DFT results

When undoped ZrO2 (tetragonal, P42/nmc) is measured, the band gap is 5.8 eV. PBEsol predicts that the point defect Ti_Zr in t-ZrO2 (1/8 substitution) has a calculated largest spacing between adjacent energy levels near the Fermi level of 3.566 eV and a calculated E_LUMO − E_HOMO of 3.566 eV. PBE+D3(BJ) gives the point defect Te_Se× (site 1 of 2) in a sheet of Ga6 S1 Se3 Te2 (calculated in a cell of 36 atoms) a calculated largest spacing between adjacent energy levels near the Fermi level of 2.058 eV and a calculated E_LUMO − E_HOMO of 2.058 eV. When BN (hexagonal, P63/mmc) is measured, the band gap is 6.0 eV. HSE06@PBE predicts that wurtzite BN has a calculated largest spacing between adjacent energy levels near the Fermi level of 6.573 eV and a calculated E_LUMO − E_HOMO of 6.573 eV. mBJ gives ordered Ge1.5Si1.5N4 (Cc) a calculated largest spacing between adjacent energy levels near the Fermi level of 4.214 eV and a calculated E_LUMO − E_HOMO of 4.214 eV.